yttrium-doped ZrO2, antipolar orthorhombic phase (Pbca), 6.25% of cation sites doped, 1.56% of oxygen sites vacant as compensation (polar-phase (001) in-plane lattice, ε∥ = -3%, this phase in its lowest-energy epitaxial orientation, single quasirandom Zr30Y2O63 supercell) was studied in HSE06 on r²SCAN+rVV10 geometries (remark: not checked against measurements), where its energy difference from the polar Pca2_1 film, E − E_film(Pca2_1) equals -68.9 meV per formula unit.

charge-compensated Mg-doped HfO2, space group Pbcn (No. 60), 3.12% cation-site doping, 1.56% of O sites vacant (polar-phase (111) in-plane lattice, ε∥ = +3%, this phase in its lowest-energy epitaxial orientation, single quasirandom Hf31MgO63 supercell) was studied in PBEsol (remark: not checked against measurements), where its energy difference from the polar Pca2_1 film, E − E_film(Pca2_1) equals 28.9 meV per formula unit.

tetragonal (P42/nmc) Hf0.5Zr0.5O2 doped with 6.25 at.% Ti (cation basis) (polar-phase (001) in-plane lattice, ε∥ = -2%, this phase in its lowest-energy epitaxial orientation, single quasirandom Hf15Zr15Ti2O64 supercell) was studied in r²SCAN+rVV10 (remark: this method missed its lab check), where its energy difference from the polar Pca2_1 film, E − E_film(Pca2_1) equals 43.3 meV per formula unit.

Within r²SCAN+rVV10, P21/c HfO2 with 3.12% of the cations replaced by Sr, charge-balanced by O vacancies at 1.56% site concentration (polar-phase (111) in-plane lattice, ε∥ = +1%, this phase in its lowest-energy epitaxial orientation, single quasirandom Hf31SrO63 supercell) (remark: not checked against measurements) is found to have an energy difference from the polar Pca2_1 film, E − E_film(Pca2_1) of 30.4 meV per formula unit.

Within PBEsol, the P21/c monoclinic phase of Hf0.5Zr0.5O2 with Ge dopants occupying 6.25% of cation sites (polar-phase (111) in-plane lattice, ε∥ = 0%, this phase in its lowest-energy epitaxial orientation, single quasirandom Hf15Zr15Ge2O64 supercell) (remark: not checked against measurements; the monoclinic phase is strongly distorted) is found to have an energy difference from the polar Pca2_1 film, E − E_film(Pca2_1) of 10.6 meV per formula unit.

Within r²SCAN+rVV10, HfO2 with the monoclinic P21/c crystal structure (lattice-matched to the polar phase's (101) plane under +1% biaxial strain, in its own preferred orientation by energy) (remark: not checked against measurements; the monoclinic phase is strongly distorted) is found to have an energy difference from the polar Pca2_1 film, E − E_film(Pca2_1) of 76.4 meV per formula unit.

Within HSE06 on r²SCAN+rVV10 geometries, scandium-doped Hf0.5Zr0.5O2, antipolar orthorhombic phase (Pbca), 6.25% of cation sites doped, 1.56% of oxygen sites vacant as compensation (polar-phase (001) in-plane lattice, ε∥ = +2%, this phase in its lowest-energy epitaxial orientation, single quasirandom Hf15Zr15Sc2O63 supercell) (remark: not checked against measurements) is found to have an energy difference from the polar Pca2_1 film, E − E_film(Pca2_1) of -13.3 meV per formula unit.

Within PBEsol, strontium-doped ZrO2, antipolar orthorhombic phase (Pbca), 3.12% of cation sites doped, 1.56% of oxygen sites vacant as compensation (polar-phase (001) in-plane lattice, ε∥ = 0%, this phase in its lowest-energy epitaxial orientation, single quasirandom Zr31SrO63 supercell) (remark: not checked against measurements) is found to have an energy difference from the polar Pca2_1 film, E − E_film(Pca2_1) of -9.5 meV per formula unit.